{"formula": "a-Al–Zr–Si–O (19 at.% Al, 11.3 at.% Zr, 6.2 at.% Si and 63.5 at.% O)", "xc": "r²SCAN with HSE06's shift", "remark": "a learned potential made the glass", "theoretical Tauc gap [eV]": 5.38, "refractive index at 633 nm": 1.819}
{"formula": "a-Al–La–O (35.2 at.% Al, 4.8 at.% La and 60 at.% O)", "xc": "r²SCAN with HSE06's shift", "remark": "a learned potential made the glass", "refractive index at 633 nm": 1.721}